Computed values

When the gas-phase dissociation SnF3(OH)⁻ → SnF3 + OH⁻ is calculated with ωB97M-V//ωB97X-D3(BJ) (remark: not checked against measurements), the 0 K dissociation energy is 4.00 eV.
When the dissociation of an isolated InBrI molecule into InI and Br⁻ upon capture of a free electron is calculated with CCSD(T)//ωB97X-D3(BJ) (remark: not checked against measurements), the thermodynamic threshold energy at 0 K is -1.79 eV.